Simulation summary

Crystal, Space group, Theory, Result
CsScO2, P63mc, PBE, volume 24.1 Å³/atom
Gd₂Cu₉Al₈, "R3̄m, #166", r2SCAN, magnetic moment per atom 0.00 μ_B/atom
K₂MoBr₅, "P4/mmm, #123", r²SCAN+rVV10, maximum local magnetic moment 2.08 μ_B; magnetization 0.00 T; ferromagnetic stabilization energy relative to the lowest competing magnetic order -61 meV per magnetic atom
RbAlW₂O₈ (rubidium aluminum tungstate), "P1̄, #2", PBE0, theoretical lowest direct bandgap 6.50 eV; mass density 5.69 g/cc